At the r²SCAN level, Sr2AsI [R-3m] shows a relative permittivity ε_r (electronic contribution, averaged over directions) of 5.270 and a zero-frequency electronic refractive index (directional average) of 2.296.